Q: What does DFT-r2SCAN give for Ti3Ru4Ga [Pmmm]?
A: The ε″ (interband, 3 eV) is 29 and the ε″ (interband, 5 eV) is 13.

Q: What does DFT-r2SCAN give for BaPdPtAl₂ [P4/nmm, tetragonal]?
A: The ε″ (interband, 3 eV) is 5.0 and the ε″ (interband, 5 eV) is 5.2.

Task: estimate the DFT-r2SCAN result for Ta₅Rh [Cmmm, orthorhombic].
Answer: ε″ (interband, 0.5 eV) 98, ε″ (interband, 0.75 eV) 81, ε″ (interband, 1 eV) 59, ε″ (interband, 1.25 eV) 45, ε″ (interband, 1.5 eV) 34 and ε″ (interband, 2 eV) 23

Q: What does DFT-r2SCAN give for Zr2PdPtAl2 [P-6m2]?
A: The ε″ (interband, 0.5 eV) is 63, the ε″ (interband, 0.75 eV) is 35, the ε″ (interband, 1 eV) is 28, the ε″ (interband, 1.25 eV) is 30, the ε″ (interband, 1.5 eV) is 24 and the ε″ (interband, 2 eV) is 15.

Task: estimate the DFT-r2SCAN result for Sr2MgGa3Ge4 [P-4m2].
Answer: ε″ (interband, 0.5 eV) 29, ε″ (interband, 0.75 eV) 20, ε″ (interband, 1 eV) 15, ε″ (interband, 1.25 eV) 12, ε″ (interband, 1.5 eV) 11 and ε″ (interband, 2 eV) 19

Q: What does DFT-r2SCAN give for Ba₃ScNb₂O₉ [P-3m1, trigonal]?
A: The ε″ (interband, 3 eV) is 0.13 and the ε″ (interband, 5 eV) is 4.1.

Task: estimate the DFT-r2SCAN result for Pd₆BiSe₂ [I4mm, tetragonal].
Answer: ε″ (interband, 0.5 eV) 62, ε″ (interband, 0.75 eV) 42, ε″ (interband, 1 eV) 36, ε″ (interband, 1.25 eV) 29, ε″ (interband, 1.5 eV) 27 and ε″ (interband, 2 eV) 20

Task: estimate the DFT-r2SCAN result for Ta₂Rh₃Pt₃ [Pmmm, orthorhombic].
Answer: ε″ (interband, 0.5 eV) 25, ε″ (interband, 0.75 eV) 35, ε″ (interband, 1 eV) 48, ε″ (interband, 1.25 eV) 37, ε″ (interband, 1.5 eV) 23 and ε″ (interband, 2 eV) 36

Q: What does DFT-r2SCAN give for YPd₂B [P6₂22, hexagonal]?
A: The ε″ (interband, 3 eV) is 9.9 and the ε″ (interband, 5 eV) is 7.9.

Task: estimate the DFT-r2SCAN result for V₁₂P₇ [P-6, hexagonal].
Answer: ε″ (interband, 3 eV) 13 and ε″ (interband, 5 eV) 11

Task: estimate the r2SCAN+rVV10 result for 1T-NbS₂.
Answer: ε″ (interband, 0.5 eV) 1.4, ε″ (interband, 0.75 eV) 5.9, ε″ (interband, 1 eV) 12, ε″ (interband, 1.25 eV) 12, ε″ (interband, 1.5 eV) 10 and ε″ (interband, 2 eV) 5.9

Q: What does r2SCAN+rVV10 give for Au₃ZrTe₄ [P-43m, cubic]?
A: The ε″ (interband, 3 eV) is 8.7 and the ε″ (interband, 5 eV) is 6.2.

Q: What does DFT-r2SCAN give for Pd3Pt4Cu [C2/m]?
A: The ε″ (interband, 3 eV) is 11 and the ε″ (interband, 5 eV) is 4.4.

Task: estimate the DFT-r2SCAN result for SrPtSn [P-62m].
Answer: ε″ (interband, 0.5 eV) 47, ε″ (interband, 0.75 eV) 22, ε″ (interband, 1 eV) 26, ε″ (interband, 1.25 eV) 22, ε″ (interband, 1.5 eV) 17 and ε″ (interband, 2 eV) 18

Q: What does DFT-r2SCAN give for ordered Ga₀.₇₅Al₀.₂₅ [Imm2, orthorhombic]?
A: The ε″ (interband, 3 eV) is 2.7 and the ε″ (interband, 5 eV) is 0.74.

Task: estimate the DFT-r2SCAN result for Pd₄Cu₄Ag [P-1, triclinic].
Answer: ε″ (interband, 3 eV) 10 and ε″ (interband, 5 eV) 5.7

Task: estimate the r2SCAN+U result for BaYMn2O5 [P4/mmm].
Answer: ε″ (interband, 0.5 eV) 0.00, ε″ (interband, 0.75 eV) 0.00, ε″ (interband, 1 eV) 0.00, ε″ (interband, 1.25 eV) 0.03, ε″ (interband, 1.5 eV) 0.22 and ε″ (interband, 2 eV) 0.06

Task: estimate the DFT-r2SCAN result for La₂AuGa₃ [Fmmm, orthorhombic].
Answer: ε″ (interband, 3 eV) 8.9 and ε″ (interband, 5 eV) 10

Q: What does DFT-r2SCAN give for ZrPdZnIn [F-43m, cubic]?
A: The ε″ (interband, 0.5 eV) is 0.67, the ε″ (interband, 0.75 eV) is 3.0, the ε″ (interband, 1 eV) is 15, the ε″ (interband, 1.25 eV) is 20, the ε″ (interband, 1.5 eV) is 26 and the ε″ (interband, 2 eV) is 15.

Q: What does DFT-r2SCAN give for CaSc2MgAu4 [R-3m]?
A: The ε″ (interband, 3 eV) is 8.4 and the ε″ (interband, 5 eV) is 7.1.

Task: estimate the DFT-r2SCAN result for Y₅TaN₆ [C2/m, monoclinic].
Answer: ε″ (interband, 3 eV) 3.5 and ε″ (interband, 5 eV) 4.2

Q: What does DFT-r2SCAN give for PrAsSe [P4/nmm, tetragonal]?
A: The ε″ (interband, 0.5 eV) is 5.6, the ε″ (interband, 0.75 eV) is 16, the ε″ (interband, 1 eV) is 14, the ε″ (interband, 1.25 eV) is 6.7, the ε″ (interband, 1.5 eV) is 4.8 and the ε″ (interband, 2 eV) is 3.4.

Task: estimate the DFT-r2SCAN result for BaCoAl₆ [P4/mmm, tetragonal].
Answer: ε″ (interband, 3 eV) 16 and ε″ (interband, 5 eV) 6.8

Task: estimate the DFT-r2SCAN result for Hf₂CN [P4/mmm, tetragonal].
Answer: ε″ (interband, 0.5 eV) 18, ε″ (interband, 0.75 eV) 16, ε″ (interband, 1 eV) 14, ε″ (interband, 1.25 eV) 6.9, ε″ (interband, 1.5 eV) 4.5 and ε″ (interband, 2 eV) 3.3

Q: What does DFT-r2SCAN give for LaAuAl₆ [P4/mmm, tetragonal]?
A: The ε″ (interband, 0.5 eV) is 84, the ε″ (interband, 0.75 eV) is 48, the ε″ (interband, 1 eV) is 34, the ε″ (interband, 1.25 eV) is 32, the ε″ (interband, 1.5 eV) is 27 and the ε″ (interband, 2 eV) is 23.

Task: estimate the DFT-r2SCAN result for Tm6Cu16Al7 [Fm-3m].
Answer: ε″ (interband, 0.5 eV) 121, ε″ (interband, 0.75 eV) 79, ε″ (interband, 1 eV) 55, ε″ (interband, 1.25 eV) 39, ε″ (interband, 1.5 eV) 24 and ε″ (interband, 2 eV) 15

Q: What does DFT-r2SCAN give for Ni₂ZnIn [Fm-3m, cubic]?
A: The ε″ (interband, 0.5 eV) is 5.3, the ε″ (interband, 0.75 eV) is 3.9, the ε″ (interband, 1 eV) is 7.0, the ε″ (interband, 1.25 eV) is 11, the ε″ (interband, 1.5 eV) is 11 and the ε″ (interband, 2 eV) is 8.8.

Task: estimate the DFT-r2SCAN result for Ca₂MgIr₄Sn₃ [P-4m2, tetragonal].
Answer: ε″ (interband, 3 eV) 10 and ε″ (interband, 5 eV) 5.6

Q: What does DFT-r2SCAN give for ScZrNi₂Sn₂ [R3m, rhombohedral]?
A: The ε″ (interband, 0.5 eV) is 30, the ε″ (interband, 0.75 eV) is 9.7, the ε″ (interband, 1 eV) is 3.9, the ε″ (interband, 1.25 eV) is 2.7, the ε″ (interband, 1.5 eV) is 12 and the ε″ (interband, 2 eV) is 15.

Q: What does DFT-r2SCAN give for ZrMnSb₂ [P-3m1, trigonal]?
A: The ε″ (interband, 0.5 eV) is 12, the ε″ (interband, 0.75 eV) is 14, the ε″ (interband, 1 eV) is 24, the ε″ (interband, 1.25 eV) is 20, the ε″ (interband, 1.5 eV) is 17 and the ε″ (interband, 2 eV) is 16.

Task: estimate the DFT-r2SCAN result for NbPt₁₂Sn₃ [P4/mmm, tetragonal].
Answer: ε″ (interband, 0.5 eV) 26, ε″ (interband, 0.75 eV) 21, ε″ (interband, 1 eV) 27, ε″ (interband, 1.25 eV) 28, ε″ (interband, 1.5 eV) 29 and ε″ (interband, 2 eV) 37

Q: What does DFT-r2SCAN give for CaAgSn₃ [Cm, monoclinic]?
A: The ε″ (interband, 0.5 eV) is 49, the ε″ (interband, 0.75 eV) is 31, the ε″ (interband, 1 eV) is 21, the ε″ (interband, 1.25 eV) is 20, the ε″ (interband, 1.5 eV) is 20 and the ε″ (interband, 2 eV) is 21.